- non-crystalline InGaZnO4, O atom (bonded to 2 In and 2 Ga; 2.99 Å from the defect) at an O vacancy holding two H (charge +2; as one H on metal and a hydroxyl; the missing O was bonded to 2 In, 1 Ga and 1 Zn; nearest metals Ga at 2.0 Å, In at 2.2 Å, Zn at 2.5 Å, In at 2.5 Å and Zn at 3.2 Å): r²SCAN (remark: such values missed their lab check; a learned potential made the glass) NQCC C_Q for ¹⁷O -2.13 MHz, electric field gradient asymmetry parameter 0.29